Simulation summary

r²SCAN predicts that Co3AlCu2 (space group Amm2) has a calculated energy band gap of 0.00 eV.
HSE predicts that tetragonal GaScAg₂S₄ (space group No. 121) has a calculated energy band gap of 2.54 eV.